According to r2SCAN+rVV10, CO2 on amorphous HfO2 bearing 6.7 nm⁻² F (non-dissociative adsorption, θ = 0.84 nm⁻²) (remark: one small patch, and a learned potential made the glass; the surface is metastable, as it has a lower form; a bond of the surface opens) has an E_def(surface) of 0.13 eV, a deformation energy of the adsorbate of 0.02 eV, an interaction energy of the strained adsorbate and surface in the distortion/interaction analysis of -0.77 eV, a nonlocal dispersion contribution to the adsorption energy of -0.14 eV, a ΔZPE_ads of 0.03 eV and a largest harmonic wavenumber of the adsorbed species of 2423 cm⁻¹.
According to transition-state theory on r2SCAN+rVV10, the etch step (*O)2SiF2 + Cl2(g) → (*O)SiClF2 + *OCl (Cl2 breaking the Si-O back bond; once the site has reacted with 1 HF) on amorphous SiO2 surface with an F coverage of 4.1 nm⁻² (site with one Si atom initially bonded to two F (1.56, 1.57 Å) and two O (1.60, 1.60 Å), 1.45 nm² surface cell) (remark: this method missed its lab check on barriers; a lower path may exist; one patch of a glass that a learned potential made; one site of one small amorphous model; the surface is metastable, as it has a lower form) has a log10 of the reaction rate per free site (s⁻¹) from the gas at 1 Torr and 25 °C of -47.2, a log10 of the reaction rate per free site (s⁻¹) from the gas at 1 Torr and 250 °C of -26.4, a log10 of the reaction rate per free site (s⁻¹) from the gas at 1 Torr and 600 °C of -15.2, a log10 of the first-order rate constant in s⁻¹ for reaction of the adsorbed reactant at 25 °C of -41.9, a log10 of the first-order rate constant in s⁻¹ for reaction of the adsorbed reactant at 250 °C of -19.3 and a log10 of the first-order rate constant in s⁻¹ for reaction of the adsorbed reactant at 600 °C of -7.2.